Formula	Case	Method	Sn–O(ligand) Wiberg bond index	Lowest Sn–OH WBI	Maximum Sn–OH Wiberg bond index
[Sn(H₃SiO₄)(OH)₅]2− in water	octahedral, singlet, ligand bound by 1 O, protonated at O ×3; ligand, in any protonation state: silicate	ωB97M-V/SMD//B3LYP-D4 with no outer waters	0.45	0.46	0.53